First-principles data

Formula; System; Method; Remark; Adsorbate binding energy Eb (more negative = stronger binding) [eV]
SiMe3Cl adsorbed on dried amorphous SiO2, with strained, exposed Si and 1.4 free OH per nm²; 0.69 intact molecules per nm²; ωB97M-V//r2SCAN+rVV10; "the same calculation in r2SCAN+rVV10 missed its lab check; one small patch, and a learned potential made the glass; the surface is metastable, as it has a lower form"; -0.74